Calculated properties

When Y2MgCo2 (C2/c) is calculated with r2SCAN, the mean spins by Hirshfeld partitioning (Co) is 1.19 μB.
We ran r2SCAN on Sc12Co6Ru (Im-3) and found that its mean spins by Hirshfeld partitioning (Co) is 0.77 μB.
When La$_{12}$Co$_{6}$Au (Im$\bar{3}$) is calculated with r2SCAN, the mean spins by Hirshfeld partitioning (Co) is 0.80 μB.
When Y$_{12}$Co$_{6}$Ge (Im$\bar{3}$) is calculated with r2SCAN, the mean spins by Hirshfeld partitioning (Co) is 0.80 μB.
When NbCoNi2 (Amm2) is calculated with r2SCAN (remark: The state that began with all its spins parallel has lost its moments, and lies 14 meV per spin above this order in r2SCAN, which is far less than parallel spins do in the model. So its spins don't follow the model, and none of these values can be relied on), the mean spins by Hirshfeld partitioning (Co) is 0.95 μB.